SOGGA run on YAlSi in I41md, #109, (110) slab, 4.3 Å thick finished: E_vac − EF = 3.78 eV